First-principles data

compound	space group	theory	formation enthalpy [eV/atom]	lab value
orthorhombic chromium monoboride	-	r²SCAN	-0.42	formation enthalpy = -75.4 kJ/mol (orthorhombic)
LaRh	Cmcm	GGA-PBEsol	-0.67	formation enthalpy = -113 kJ/mol (298 K, high temperature calorimetry)
intermetallic Pd3Tl	Pm-3m, cubic	r²SCAN	-0.21	-
barium rhodium boride (Ba2Rh9B6)	P6/mmm, hexagonal	r²SCAN	-0.51	-
intermetallic ScCoSn	Pnma, orthorhombic	r²SCAN	-0.45	-
K2SiTeO6	R3, rhombohedral	r²SCAN	-1.93	-
magnesium indium niobium oxide (Mg2InNbO6)	P-1, triclinic	r2SCAN+rVV10	-2.68	-
aluminum tungsten rhenium oxide (AlWReO8)	P3m1, trigonal	r²SCAN	-2.27	-
actinium thallium germanide (AcTlGe)	Imma, orthorhombic	r²SCAN	-0.53	-
LaPd2Pb	Pmma	r2SCAN+rVV10	-0.76	-
NpCdSn2	P4/mmm	r²SCAN	-0.35	-
intermetallic Mg5Pd4Pt2Hg	P4mm, tetragonal	r²SCAN	-0.67	-